Calculated properties

compound, symmetry, method, result
orthorhombic AlGaAs2, Pmn2_1, GFN1-xTB (tight binding), energy relative to the Cm order 2.234 meV/atom
monoclinic Ir4GeSi3, Pm, DFT-PBE, volume 14.9 Å³/atom